First-principles data

At the PBE+D3(BJ) level, InGaTe2 (space group P63mc) shows a density of 5.569 g/cm³, a mean distance to the nearest neighbour of 2.694 Å, a lattice constant a of 4.182 Å, a lattice constant c of 17.31 Å and a mean distance from the Te site to its 3 nearest neighbours of 2.772 Å.

According to r2SCAN, Ca2BiTaO6 (space group P4/mmm) has a density of 6.302 g/cm³, a mean distance to the nearest neighbour of 2.212 Å, a lattice constant a of 4.212 Å, a lattice constant c of 8.409 Å and a mean distance from the Ca site to its 12 nearest neighbours of 2.980 Å.